Simulation summary

## BaYLiTe3 in P21/m
HSE results
average first-shell bond length around the Te site: 2.922 Å

## Mg₂Nb₂O₇ in #12
HSE results
remark: doubtful: it includes the strain energy of another functional's geometry
formation energy from the elements: -2.86 eV/atom

## CuIr₇ in #225
CHGNet 0.3.0 (machine-learned potential) results
volume per atom: 14.3 A^3/atom

## V₅W₃Pd₄ in #107, I4mm order with 67% unlike pairs
HISS results
remark: doubtful: it includes the strain energy of another functional's geometry
relative energy taking the I4mm atomic ordering with 50% unlike-species pairs as zero: -45.33 meV per atom

## TaSe₅ in #63, +1% biaxial strain in the (100) plane
LDA results
density of electronic states g(E) within roughly 0.4 eV on either side of the Fermi level: 0.354 states/eV per atom

## Sr₃AsClBr₂ in #123, -1% biaxial strain in the (001) plane
LAK results
volume per atom: 34.0 A^3/atom

## PdAu₅Ag₄ in #65
PET-OMat-S (machine-learned potential) results
remark: without LO-TO splitting
highest phonon wavenumber at q = 0 (without LO–TO splitting): 160 1/cm

## Mn₄PdPtNi₄ in #83
LDA results
minimum optical phonon frequency ω_min at the Γ point (imaginary modes negative): 120.5 1/cm